Computed values

Q: What does DFT-LDA give for Sc4Hf2AlInC2 [I4/mmm, tetragonal] (remark: doubtful: it includes the strain energy of another functional's geometry)?
A: The formation energy referenced to the P4/mmm phases of Sc2HfInC and Sc2HfAlC is 0.496 meV per atom.